First-principles data

Formula; Theory; Remark; Result
single Se vacancy in a freestanding 1T-ZrSe₂ monolayer; dielectric-dependent range-separated hybrid r2SCAN; -; "stable defect charge q (EF = midgap) 2 e; most positive stable charge state 2 e; lowest accessible stable charge state q 0.00 e"
Mn substituting for W in free-standing monolayer 2H-WS₂; hybrid DFT (HSE06); -; "stable defect charge q (EF = midgap) 0.00 e; most positive stable charge state 1 e; lowest accessible stable charge state q -1 e"
C_Se substitutional impurity in free-standing monolayer SnSe with a puckered honeycomb lattice; r2SCAN+rVV10; -; stable defect charge q (EF = midgap) -1 e
interstitial H inside the layer in free-standing monolayer 1T-ZrS2; dielectric-dependent range-separated hybrid r2SCAN; -; "stable defect charge q (EF = midgap) 1 e; most positive stable charge state 1 e; lowest accessible stable charge state q -1 e"
Ti on W's site beside an adatom of H in free-standing monolayer 2H-WSe2; r2SCAN+rVV10; -; stable defect charge q (EF = midgap) -1 e
substitutional defect Cl_S in an unsupported 1T-SnS₂ sheet one monolayer thick; dielectric-dependent range-separated hybrid r2SCAN; -; "stable defect charge q (EF = midgap) 1 e; most positive stable charge state 1 e; lowest accessible stable charge state q -1 e"
Si substituting for Mo in free-standing monolayer 2H-MoS₂; dielectric-dependent range-separated hybrid r2SCAN; -; "stable defect charge q (EF = midgap) 0.00 e; most positive stable charge state 1 e; lowest accessible stable charge state q -2 e"
substrate-free 1L h-BN with one adsorbed S atom; rev-vdW-DF2; -; stable defect charge q (EF = midgap) 0.00 e
free-standing 1T-PtS₂ ML with O₂ in place of one S atom; r2SCAN+rVV10; -; stable defect charge q (EF = midgap) 0.00 e
Mn substituting for Mo in free-standing monolayer 2H-MoTe₂; dielectric-dependent range-separated hybrid r2SCAN; -; "stable defect charge q (EF = midgap) 0.00 e; most positive stable charge state 1 e; lowest accessible stable charge state q -1 e"
Bi vacancy in freestanding monolayer BiOCl; rev-vdW-DF2; a further charge may be stable; stable defect charge q (EF = midgap) -2 e
Os substituting for Mo in free-standing monolayer 2H-MoSe₂; r2SCAN+rVV10; -; stable defect charge q (EF = midgap) 0.00 e
CH on Se's site in free-standing monolayer InSe; dielectric-dependent range-separated hybrid r2SCAN; -; "stable defect charge q (EF = midgap) -1 e; most positive stable charge state 1 e; lowest accessible stable charge state q -1 e"
single Bi adatom on a freestanding 1T-SnSe₂ monolayer; dielectric-dependent range-separated hybrid r2SCAN; "a further charge may be stable; a charge is only barely stable"; "stable defect charge q (EF = midgap) 1 e; most positive stable charge state 2 e; lowest accessible stable charge state q 0.00 e"
O adsorbed on free-standing single-layer GaS; r2SCAN+rVV10; -; stable defect charge q (EF = midgap) 0.00 e
OH on Se's site in free-standing monolayer PdSe2 (pentagonal); rev-vdW-DF2; -; stable defect charge q (EF = midgap) 0.00 e